Simulation summary

SiO2 in R-3c, interstitial Cu by r2SCAN, against HSE06's band edges => E_C − E_D 1.41 eV, defect acceptor level above the valence band edge 6.17 eV, distance of the deepest charge transition level from the closer band edge 1.41 eV
Nd3BeAlS7 in No. 173, substitutional P impurity at the S site (PS) by r2SCAN, against HSE06's band edges (remark: 4f levels left out) => E_C − E_D 2.47 eV, dopant acceptor level above the VBM 1.22 eV, distance of the deepest charge transition level from the closer band edge 1.22 eV
LiCu3HfTeS3 in No. 160, substitutional Ni impurity at the Cu site (NiCu) by r2SCAN, against HSE06's band edges => E_C − E_D 1.93 eV, dopant acceptor level above the VBM 1.59 eV, distance of the deepest charge transition level from the closer band edge 0.91 eV
ZnBe3Te4 in No. 156, H interstitial (H_i) by r2SCAN, against HSE06's band edges => E_C − E_D 2.15 eV, defect acceptor level above the valence band edge 0.46 eV, distance of the deepest charge transition level from the closer band edge 0.46 eV, E_f(H_i⁺, E_F = E_VBM) 1.70 eV